C17H17N3O (P21) | HSE06 | theoretical minimum vertical gap between the valence and conduction bands: 4.49 eV | theoretical SOC-corrected band gap: 4.49 eV